| Compound | Space group | System | Method | Remark | ω_max(Γ) [1/cm] |
|---|---|---|---|---|---|
| cubic PbLu3S4 | Pm-3m, #221 | on the lattice of Lu3ScS4 | SevenNet-0 (machine-learned potential) | without LO-TO splitting | 316 |